Ga2O3 (amorphous), Ga atom (neighbours O at 1.81, 1.83, 1.84 and 2.02 Å; nearest metal Ga at 2.88 Å; 4.67 Å from the defect) at an O vacancy holding one H (charge 0; as H on metal; the missing O was bonded to 3 Ga; nearest metals Ga at 1.8 Å, Ga at 2.0 Å, Ga at 2.6 Å, Ga at 2.7 Å and Ga at 3.0 Å); r2SCAN (remark: not checked against measurements; a learned potential made the glass; it may ionize in a larger cell; this method's Ga and In couplings were 30 to 70% too small in two measured radicals; the isotropic part lacks core polarization; this form is never the stable one in HSE06); ⁶⁹Ga Fermi-contact hyperfine constant: 185 MHz; smallest-magnitude principal component of the ⁶⁹Ga HFC tensor: 177 MHz; ⁶⁹Ga hyperfine coupling Ayy (intermediate-magnitude principal value): 178 MHz; largest-magnitude ⁶⁹Ga A-tensor principal component: 199 MHz